Formula, Space group, System, Theory, Remark, Result
orthorhombic Ga6NP5, #21, -, r2SCAN meta-GGA, -, computed width of the largest electronic gap close to E_F 1.160 eV; computed energy gap between occupied and unoccupied states 1.160 eV
Cs2AgPbCl6, Fm-3m, -, DFT (PBEsol), -, formation energy per atom -1.37 eV atom⁻¹
monoclinic Pt4AuSn, #11, "(001) surface plane, film 13.8 angstroms in thickness", r2SCAN+SOC, -, mean density of states in a window of roughly ±0.2 eV centred on E_F 0.650 states/eV per atom
hexagonal La2GaAl2Ge, #187, "(11-20) surface plane, film 8.6 angstroms in thickness", optB88-vdW, -, mean density of states in a window of roughly ±0.2 eV centred on E_F 0.788 states/eV per atom
monoclinic MoW3Pt8, #12, -, DFT (PBEsol), -, mean density of states in a window of roughly ±0.4 eV centred on E_F 0.526 states/eV per atom; mixing enthalpy with respect to Immm WPt2 and Immm MoPt2 -1.083 meV atom⁻¹
monoclinic Sr3Mg2Al4, #12, "(010) surface plane, film 7.2 angstroms in thickness", HSE06 hybrid DFT, -, mean density of states in a window of roughly ±0.2 eV centred on E_F 0.491 states/eV per atom
PdAgO2, P2/m, -, DFT-LDA, -, cell volume per atom 12.6 Å^3/atom
Pd5AuAl6, P2/m, -, optB88-vdW, -, mean density of states in a window of roughly ±0.4 eV centred on E_F 0.276 states/eV per atom
rhombohedral RbLi2YCl6, #148, -, DFT (PBEsol), -, modulus of rigidity (Hill average) 8.05 GPa; Young's modulus (Voigt–Reuss–Hill average) 20.64 GPa; single-crystal elastic constant C11 33.90 GPa; single-crystal elastic constant C12 11.03 GPa; single-crystal elastic constant C13 7.59 GPa
Zr3SSe5, P3m1, "Nb substituting for Zr (site 1 of 3), 1 in 12", rVV10, -, substitution energy 2.12 eV
orthorhombic In2MnTeO8, #65, -, DFT (PBEsol), without LO-TO splitting, highest phonon wavenumber at q = 0 (without LO–TO splitting) 742 cm⁻¹
tetragonal Sn4GeTe5, #79, "(100) surface plane, film 14.7 angstroms in thickness", HSE12, -, computed minimum direct band gap 0.977 eV